Computed values

Compound	Space group	Theory	Theoretical smallest valence-to-conduction band gap at the same k-point [eV]
ordered Hf₀.₇₅Zr₀.₂₅O₂	P4̄2m	PBE	4.491
LiCuBr2	P-4m2	RPBE+D3	1.971